Simulation summary

* SnGeSb4Te4S4 (Cm): DFT (LDA) ΔH_mix relative to SnGeSb4Te8 (Cm) and SnGeSb4S8 (Cm) 29.78 meV atom⁻¹